[r2SCAN+U] FeAuF6 (R-3, #148): μ_0M_s = 0.32 T
[DFT (r2SCAN)] FrLiAm2O4 (Cmcm, #63): μ_0M_s = 1.05 T, Fermi-level spin polarization = 100 %
[r2SCAN+U+rVV10] Pb3MnCl8 (C222, #21): μ_0M_s = 0.15 T
[DFT (r2SCAN)] Ba2PuHfN4 (P4mm, #99): μ_0M_s = 0.31 T
[r2SCAN+U] Ag2CuBrCl3 (R-3m, #166): μ_0M_s = 0.073 T, Fermi-level spin polarization = -76 %
[DFT (r2SCAN)] SrCa2SbO6 (R-3, #148): μ_0M_s = 0.079 T, Fermi-level spin polarization = -100 %
[r2SCAN+U] Ba2CaCu2MoO8 (P4/mmm): μ_0M_s = 0.002 T, Fermi-level spin polarization = 1 %
[r2SCAN+rVV10] K3PaU3S8 (R-3m, #166): μ_0M_s = 0.27 T, Fermi-level spin polarization = 100 %
[DFT (r2SCAN)] V5Cr4Ir (P4/mmm, #123): μ_0M_s = 0.11 T, Fermi-level spin polarization = -66 %
[r2SCAN+U] NaNpWO4(SO4) (C2, #5): μ_0M_s = 0.30 T
[r2SCAN+U] Rb3Sr2UO6 (C2/m): μ_0M_s = 0.052 T
[DFT (r2SCAN)] BaCa3Cu (Pm-3m, #221): μ_0M_s = 0.011 T, Fermi-level spin polarization = 13 %
[r2SCAN+rVV10] francisite-type BiCu3O2(SeO3)2I: μ_0M_s = 0.16 T
[DFT (r2SCAN)] GdInF6 (Fm-3m, #225): μ_0M_s = 0.52 T
[DFT (r2SCAN)] YSc2Ga (Cmcm): μ_0M_s = 0.26 T, Fermi-level spin polarization = 24 %
[DFT (r2SCAN)] K3Eu(PO4)2 (P21/m): μ_0M_s = 0.35 T
[DFT (r2SCAN)] Sc2Ni2Rh4P (I4/mmm): μ_0M_s = 0.043 T, Fermi-level spin polarization = -55 %
[DFT (r2SCAN)] Eu2YbSbO6 (P2_1/c, #14): μ_0M_s = 1.10 T
[DFT (r2SCAN)] Sr2LaIrO6 (R-3, #148): μ_0M_s = 0.16 T, Fermi-level spin polarization = -100 %
[r2SCAN+U] CeNiPuO6 (P-31c, #163): μ_0M_s = 0.39 T
[DFT (r2SCAN)] Sr3Pd16O32 (P-1, #2): μ_0M_s = 0.11 T, Fermi-level spin polarization = 83 %
[r2SCAN+U] CuZnMo2O8 (P1, #1): μ_0M_s = 0.068 T
[DFT (r2SCAN)] Sc5C (R-3m, #166): μ_0M_s = 0.21 T, Fermi-level spin polarization = 6 %
[DFT (r2SCAN)] La5Zn2Sb (I4/mcm): μ_0M_s = 0.030 T, Fermi-level spin polarization = -9 %
[DFT (r2SCAN)] Gd11Y5O24 (C2, #5): μ_0M_s = 0.13 T
[DFT (r2SCAN)] Eu3S4 (I-43d): μ_0M_s = 1.40 T, Fermi-level spin polarization = 100 %
[DFT (r2SCAN)] ScMnRhPd (F-43m): μ_0M_s = 0.85 T, Fermi-level spin polarization = -31 %
[r2SCAN+U] Cs2InPuCl6 (P21/c): μ_0M_s = 0.16 T
[DFT (r2SCAN)] BaNiRhGe2 (I-4m2): μ_0M_s = 0.017 T, Fermi-level spin polarization = 13 %
[r2SCAN+rVV10] TiVSe4 (P2/m, #10): μ_0M_s = 0.11 T, Fermi-level spin polarization = 59 %
[DFT (r2SCAN)] La4RhSn2 (P2_1/m, #11): μ_0M_s = 0.017 T, Fermi-level spin polarization = 27 %
[DFT (r2SCAN)] ThCo2Ge2 (I4/mmm, #139): μ_0M_s = 0.25 T, Fermi-level spin polarization = -7 %